Calculated properties

- the reaction Ru(hfac)* + O* → Ru* + CF3C(O)2CHC(CF3)O* on Ru(0001), hfac: hexafluoroacetylacetonate: RPBE//rev-vdW-DF2 (remark: this method puts whole depositions too far uphill) reaction energy (each species adsorbed separately) 0.79 eV